Computed values

We ran TASK on an O vacancy near the interface of nitrided SiO2 on 4H-SiC(11-20) (2.6 Å into the amorphous SiO2 from interface 1, at a site bonded to 2 Si) (remark: one site in one model; one charge is only metastable; a charge may be bound only by the small cell; the same calculation in HSE06 missed its lab check) and found that its transition level above valence band of 4H-SiC (+1/0) is -2.02 eV.